Calculated properties

Calculations on a Bi_i^{×} center in BaOsBiO6 (space group P312, no. 149) (27-atom cell, from the pure elements) with GGA-PBEsol (remark: doubtful) yield a formation energy E_f of 1.58 eV.
With GGA-PBEsol, we obtain for a V_Sc^{×} center in MgYSc2Cu4 (space group R-3m, no. 166) (32-atom cell) an average DOS within approximately ±0.4 eV of the Fermi level of 0.703 states/eV per atom.